Computed values

fragmentation SiHCH3(a) → CH3(a) + SiH(a) on (210)-oriented TiSi with silicon termination (axis convention b < c < a); harmonic transition-state theory on r2SCAN+rVV10//rev-vdW-DF2 (remark: the same calculation in rev-vdW-DF2 missed its lab check on barriers); decadic logarithm of the forward rate coefficient in s⁻¹ at 200 °C -1.7; decadic logarithm of the forward rate coefficient in s⁻¹ at 300 °C 0.9; decadic logarithm of the forward rate coefficient in s⁻¹ at 400 °C 2.7; log10 kb (s⁻¹ per site, unit coverages) at 300 °C 8.3
the reaction CH3CH2C(O)CCCHCHCH* + O* → CH3CH2C(O)CCCHCHC* + OH* on Mo(321); harmonic transition-state theory on RPBE//rev-vdW-DF2; 200 °C forward rate constant per site at unit coverages, log10(k/s⁻¹) 0.5; 300 °C forward rate constant per site at unit coverages, log10(k/s⁻¹) 2.7; 400 °C forward rate constant per site at unit coverages, log10(k/s⁻¹) 4.3; log10 kb (s⁻¹ per site, unit coverages) at 300 °C 3.3
elementary step CH3OH* → CH3O* + H* over the silicon-terminated (021) facet of C49-phase TiSi2 (axis convention a < c < b); harmonic transition-state theory on optB88-vdW//rev-vdW-DF2 (remark: the same calculation in rev-vdW-DF2 missed its lab check on barriers); decadic logarithm of the forward rate coefficient in s⁻¹ at 200 °C 9.6; decadic logarithm of the forward rate coefficient in s⁻¹ at 300 °C 10.0; decadic logarithm of the forward rate coefficient in s⁻¹ at 400 °C 10.3; log10 kb (s⁻¹ per site, unit coverages) at 300 °C -3.3; log10 of the reaction probability per incident gas molecule at 300 °C -1.8
cyclo[CCCHCHCH]* dissociation to cyclo[CCCCHCH]* + H* over the Sc/Si-terminated (010) surface of ScSi (indexed with c < a < b); harmonic transition-state theory on rev-vdW-DF2 (remark: this method missed its lab check on barriers; the barrier may be too low, as DFT didn't follow the whole path); decadic logarithm of the forward rate coefficient in s⁻¹ at 200 °C -0.9; decadic logarithm of the forward rate coefficient in s⁻¹ at 300 °C 1.5; decadic logarithm of the forward rate coefficient in s⁻¹ at 400 °C 3.1; log10 kb (s⁻¹ per site, unit coverages) at 300 °C 2.8
reaction C2* → 2 C* on Si-terminated hexagonal MoSi2(10-11); harmonic transition-state theory on optB88-vdW//rev-vdW-DF2 (remark: the same calculation in rev-vdW-DF2 missed its lab check on barriers; the surface itself rearranges; a lower path, on which other bonds change too, may exist); decadic logarithm of the forward rate coefficient in s⁻¹ at 200 °C -8.7; decadic logarithm of the forward rate coefficient in s⁻¹ at 300 °C -4.8; decadic logarithm of the forward rate coefficient in s⁻¹ at 400 °C -2.0; log10 kb (s⁻¹ per site, unit coverages) at 300 °C -9.6
scission of CH3NC(CH3)NCH2* into CH2NC(CH3)NCH2* and H* on the (100) face of the δ phase of Ni2Si terminated by Ni (axes b < a < c); harmonic transition-state theory on rev-vdW-DF2 (remark: this method missed its lab check on barriers); decadic logarithm of the forward rate coefficient in s⁻¹ at 200 °C 1.8; decadic logarithm of the forward rate coefficient in s⁻¹ at 300 °C 3.6; decadic logarithm of the forward rate coefficient in s⁻¹ at 400 °C 4.9; log10 kb (s⁻¹ per site, unit coverages) at 300 °C 8.6; log10 of the reaction probability per incident gas molecule at 300 °C 0.0
the reaction WH2Cp2* → WH2(cyclo[CCHCHCHCH])(Cp)* + H* on W(110); harmonic transition-state theory on rev-vdW-DF2 (remark: this method missed its lab check on barriers; it probably has a faster way to split); decadic logarithm of the forward rate coefficient in s⁻¹ at 200 °C 6.8; decadic logarithm of the forward rate coefficient in s⁻¹ at 300 °C 8.0; decadic logarithm of the forward rate coefficient in s⁻¹ at 400 °C 8.8; log10 kb (s⁻¹ per site, unit coverages) at 300 °C 0.1; log10 of the reaction probability per incident gas molecule at 300 °C 0.0
the reaction AlH3(N(CH3)3)* → AlH2(N(CH3)3)* + H* on Al/Ni-terminated NiAl(110) precovered with 3.2 CH2CHCH2 per nm², 0.94 nm² cell; harmonic transition-state theory on rev-vdW-DF2 (remark: this method missed its lab check on clean surfaces' barriers; may be too fast, as any rise to the separated fragments isn't counted); decadic logarithm of the forward rate coefficient in s⁻¹ at 200 °C 11.6; decadic logarithm of the forward rate coefficient in s⁻¹ at 300 °C 11.8; decadic logarithm of the forward rate coefficient in s⁻¹ at 400 °C 12.0; log10(reaction probability per collision from the gas) at 300 °C, site blocking by the layer ignored 0.0
bond scission of adsorbed CH3CHCHCH2 that gives CH2CHCHCH2* and H* on ruthenium (10-11); harmonic transition-state theory on RPBE//rev-vdW-DF2; decadic logarithm of the forward rate coefficient in s⁻¹ at 200 °C 9.3; decadic logarithm of the forward rate coefficient in s⁻¹ at 300 °C 9.9; decadic logarithm of the forward rate coefficient in s⁻¹ at 400 °C 10.4; log10 kb (s⁻¹ per site, unit coverages) at 300 °C 6.9
the reaction Zn(C2H5)(hfac)* → Zn(C2H5)* + hfac* on Rh(111), hfac: hexafluoroacetylacetonate; harmonic transition-state theory on optB88-vdW//rev-vdW-DF2 (remark: the same calculation in rev-vdW-DF2 missed its lab check on barriers); decadic logarithm of the forward rate coefficient in s⁻¹ at 200 °C 10.8; decadic logarithm of the forward rate coefficient in s⁻¹ at 300 °C 11.2; decadic logarithm of the forward rate coefficient in s⁻¹ at 400 °C 11.5; log10 kb (s⁻¹ per site, unit coverages) at 300 °C 11.7; log10 of the reaction probability per incident gas molecule at 300 °C 0.0
the reaction HCN* → CH* + N* on Al-terminated θ-CuAl2(001); harmonic transition-state theory on r2SCAN+rVV10//rev-vdW-DF2 (remark: the same calculation in rev-vdW-DF2 missed its lab check on barriers; the surface itself rearranges); decadic logarithm of the forward rate coefficient in s⁻¹ at 200 °C 3.4; decadic logarithm of the forward rate coefficient in s⁻¹ at 300 °C 5.1; decadic logarithm of the forward rate coefficient in s⁻¹ at 400 °C 6.4
bond scission of adsorbed Ir(CH2CHCH2)3 that gives Ir(CH2CHCH2)2(CH2CCH2)* and H* on iridium (211); harmonic transition-state theory on r2SCAN+rVV10//rev-vdW-DF2 (remark: the same calculation in rev-vdW-DF2 missed its lab check on barriers); decadic logarithm of the forward rate coefficient in s⁻¹ at 200 °C 1.9; decadic logarithm of the forward rate coefficient in s⁻¹ at 300 °C 3.8; decadic logarithm of the forward rate coefficient in s⁻¹ at 400 °C 5.1; log10 kb (s⁻¹ per site, unit coverages) at 300 °C -5.1; log10 of the reaction probability per incident gas molecule at 300 °C 0.0
the reaction SiH2CH2CHCH2* → SiHCH2CHCH2* + H* on Si-terminated CoSi2(111); harmonic transition-state theory on rev-vdW-DF2 (remark: this method missed its lab check on barriers); decadic logarithm of the forward rate coefficient in s⁻¹ at 200 °C 10.2; decadic logarithm of the forward rate coefficient in s⁻¹ at 300 °C 10.7; decadic logarithm of the forward rate coefficient in s⁻¹ at 400 °C 11.0; log10 kb (s⁻¹ per site, unit coverages) at 300 °C 8.5
Al(Me-amd)(CH3)2* → Al(Me-amd)(CH3)* + CH3* on the Al/Rh-terminated RhAl(110) surface, Me-amd: N,N'-dimethylacetamidinate; harmonic transition-state theory on optB88-vdW//rev-vdW-DF2 (remark: the same calculation in rev-vdW-DF2 missed its lab check on barriers); decadic logarithm of the forward rate coefficient in s⁻¹ at 200 °C 10.2; decadic logarithm of the forward rate coefficient in s⁻¹ at 300 °C 10.6; decadic logarithm of the forward rate coefficient in s⁻¹ at 400 °C 10.9; log10 kb (s⁻¹ per site, unit coverages) at 300 °C 6.8; log10 of the reaction probability per incident gas molecule at 300 °C 0.0
conversion of Si3H8* + F* to SiH3SiH2SiH2* + HF* on the Si-terminated (011) slab of RhSi in the MnP structure (unit cell with b < a < c); harmonic transition-state theory on rev-vdW-DF2 (remark: this method missed its lab check on barriers; only an estimate, as no saddle converged); 200 °C forward rate constant per site at unit coverages, log10(k/s⁻¹) -1.3; 300 °C forward rate constant per site at unit coverages, log10(k/s⁻¹) 1.4; 400 °C forward rate constant per site at unit coverages, log10(k/s⁻¹) 3.2; log10 kb (s⁻¹ per site, unit coverages) at 300 °C 4.1
the reaction C2H6* → C2H5* + H* on N-terminated ε-TaN(10-11); harmonic transition-state theory on r2SCAN+rVV10//rev-vdW-DF2 (remark: the same calculation in rev-vdW-DF2 missed its lab check on barriers); decadic logarithm of the forward rate coefficient in s⁻¹ at 200 °C 10.3; decadic logarithm of the forward rate coefficient in s⁻¹ at 300 °C 10.7; decadic logarithm of the forward rate coefficient in s⁻¹ at 400 °C 11.1; log10 kb (s⁻¹ per site, unit coverages) at 300 °C 1.6; log10 of the reaction probability per incident gas molecule at 300 °C 0.0